formula; space group; case; functional; remark; total magnetic moment per atom [μ_B/atom]
La3Ti2N6; -; thin film exposing the (101) face, thickness ≈ 8 Å, indices referred to the ordered cell, Cr substituted for the outermost Ti; GGA-PBEsol; -; 0.08
tetragonal Ir5Co4(110) surface; I4/mmm; thickness t = 11.0 Å; HSE; "not the ground state; doubtful: the cells may be in different spin or electronic states, so their differences needn't come from the stated change"; 1.15
orthorhombic MnAl2Ge(001) surface; Cmcm; thickness t = 11.8 Å; r²SCAN; -; 0.20
Sr3MnN3; P63/m; (0001) surface, 10.4 Å film; vdW-DF; -; 0.14